First-principles data

Q: What does DFT-r2SCAN give for tetragonal Ta4GeB(100) (space group P4/mcc, No. 124)?
A: The surface energy is 2.67 J/m2.

Q: What does DFT-r2SCAN give for Zr2Zn3Ga (space group R-3m)?
A: The D_calc is 7.45 g cm⁻³, the energy relative to competing phases is 14 meV atom⁻¹, the cohesive energy (E_coh) is 3.56 eV/atom and the DOS at E_F is 0.36 per eV per atom.

Task: estimate the r2SCAN+rVV10 result for trigonal Co2PtTe6 (space group P-31m, No. 162).
Answer: shear modulus G 26 GPa and modulus of elasticity in tension 67 GPa

Task: estimate the RPBE result for monoclinic Cu2TiTe3(20-1) (space group C2/m, No. 12) (remark: relaxed again to a volume 9% larger than its try's).
Answer: adsorption energy of OH calculated with the RPBE functional -0.05 eV, adsorption energy of OOH calculated with the RPBE functional 3.38 eV and DFT-RPBE adsorption energy of OH relative to that of OOH -3.426 eV

Q: What does DFT-r2SCAN give for hexagonal GdMgAu (space group P-62m, No. 189)?
A: The energy gain of noncollinear order over the lowest collinear state is 0.0 meV per magnetic atom, the non-collinear energy gain ΔE at fixed cell and atomic positions is 0.0 meV per magnetic atom, the energy gain of noncoplanar order over the lowest coplanar or collinear state is 0.0 meV per magnetic atom, the energy gain of the lowest magnetic state found (collinear or noncollinear) over the trial's own order is 21.9 meV per magnetic atom, the net magnetisation per magnetic atom with non-collinear spins allowed is 0.00 μ_B and the net magnetization after relaxing the spin orientations is 0.00 T.

Task: estimate the DFT-r2SCAN result for Cu8Hg4PdGe3Te8S8 (space group Imm2).
Answer: total magnetic moment per atom 0.00 μB per atom

Task: estimate the DFT-r2SCAN result for tetragonal Cu8As (space group I4/mmm, No. 139).
Answer: D_calc 8.98 g cm⁻³, energy relative to competing phases 28 meV atom⁻¹, cohesive energy (E_coh) 3.75 eV/atom and DOS at E_F 0.32 per eV per atom

Task: estimate the DFT-r2SCAN result for tetragonal Sc2NbNi9 (space group P4/mmm, No. 123).
Answer: D_calc 8.04 g cm⁻³, energy relative to competing phases 5 meV atom⁻¹, cohesive energy (E_coh) 5.05 eV/atom and DOS at E_F 0.34 per eV per atom

Q: What does r2SCAN+rVV10 give for orthorhombic C8O4Se2(101) (space group Pnnm, No. 58)?
A: The ionisation energy is 6.00 eV.

Q: What does r2SCAN+rVV10 give for rhombohedral CuGeAsSe (space group R3m, No. 160)?
A: The calculated energy band gap is 0.00 eV.

Task: estimate the r2SCAN+rVV10 result for hexagonal Sc2BiSe (space group P6_3/mmc, No. 194).
Answer: volume 23.3 A^3/atom

Task: estimate the the study of a defect (r2SCAN+rVV10, against HSE06's band edges) result for Ca on Sb's site in Sb8Se9S3 (space group P-1).
Answer: defect formation energy for a midgap Fermi level, minimized over the allowed atomic chemical potentials 0.45 eV